- NiAs-type NbS (P6_3/mmc, hexagonal), -2% strain applied along the [1-100] axis: DFT-LDA DOS within ~0.2 eV of EF 0.617 states/eV per atom, average vF 5.387 10⁵ m/s, elastic strain energy 3.638 meV per atom, uniaxial stress (tension positive) -4.098 GPa
- ScSeF (C2/m, monoclinic): vdW-DF V/N 19.3 A^3/atom
- Ti2SSe3 (Pm, monoclinic): GGA-PBEsol DOS within ~0.2 eV of EF 0.275 states/eV per atom
- Hf2ZrSe5S (Cm): GW (G0W0 from r2SCAN) theoretical VBM–CBM gap 1.23 eV
- Cd2Pb3S2Te3 (R3m), on the lattice of Cd2Hg3S2Te3: GGA-PBEsol (remark: doubtful: so small a gap may close between the k-points) theoretical VBM–CBM gap 0.04 eV
- Sn4AuPd (P4/mmm, tetragonal): MACE-MPA-0 (machine-learned potential) compression modulus 71 GPa
- Ti2SiC (P4/mmm, tetragonal): SCAN DOS within ~0.4 eV of EF 0.211 states/eV per atom
- In2BiCsBr6 (R3, rhombohedral): AM05 V/N 42.3 A^3/atom